HISS predicts that an O vacancy near the interface of SiO2 on the polar faces of GaN (2.5 Å into the amorphous SiO2 from interface 1, the Ga face, (0001), of GaN against SiO2) (remark: one site in one model; shallow levels aren't counted; the defect moves or rebonds away from this site) has a lowest-energy charge state with the Fermi level at the GaN valence band edge of 2 e and a stable charge state for the Fermi level at the GaN conduction band minimum of 0.00 e.